We ran HSE06-D3(BJ) on r²SCAN+rVV10 geometries on a bilayer of ZrSSe (Se-Zr-S from the bottom) on ZrSSe (S-Zr-Se from the bottom) sliding from AbC AcB to AbC BaC stacking (sites lettered from the bottom, anions in capitals) (remark: not checked against measurements) and found that its change in the electrostatic potential offset (upper vacuum plateau minus lower) is -124.8 mV and its switchable out-of-plane polarization P_2D (half the absolute change in dipole per area) is 0.553 pC/m. When an Al atom (bonded to 3 O at 1.81 to 1.84 Å and 1 Al at 2.77 Å; 1.5 Å from the defect's centre; 2.0 Å into the amorphous Al2O3 from the interface) at an O vacancy (charge 0; 2.1 Å into the amorphous Al2O3 from the interface) in a stack of all-amorphous Al₂O₃-on-In₃GaZn₂O₈ stack is calculated with HSE06 ΔSCF (remark: atoms' shifts narrowly missed their lab check; one small model of the interface; the frozen core made Al's shifts 12% off in test molecules), the Al 2p chemical shift from the average binding energy in the bulk-like region of the amorphous Al₂O₃ in the absence of the defect is -0.78 eV. When Ni substituting for B (Ni(B)) in zinc blende BN (net spin 2 μB at charge -1 and 1 μB at charge -2) is calculated with HISS (remark: such values missed their lab check), the emission FWHM at 0 K for hole capture in charge state -2 is 0.54 eV. We ran RPBE on a single Co adatom on a coherently strained Mo bilayer on a substrate of Ru(0001) (remark: the same calculation in r2SCAN+rVV10 missed its lab check on metal adatoms; functionals disagree on its spin; the added element's arrangement is assumed) and found that its adsorption energy relative to the free atom (negative = bound) is -3.806 eV.